Simulation summary

compound	space group	theory	formation energy [eV per atom]
AgAsS2	C2/c	DFT (r2SCAN)	-0.14
CsKLiH3	P21/m	DFT (r2SCAN)	-0.29
Y4GeBi2	I-42d	r²SCAN+rVV10	-0.98
Zn2RhSr	R-3m	DFT (r2SCAN)	-0.40